First-principles data

formula  space group  system  theory  defect formation energy at the valence band maximum (q = +1) [eV]  defect formation energy at the valence band maximum (q = 0) [eV]
tetragonal AgCuCdGeSe4  I-4  Cd-on-Ag antisite defect, optimal growth conditions for forming the defect  r²SCAN+rVV10 with HSE06 band edges  -0.33  0.48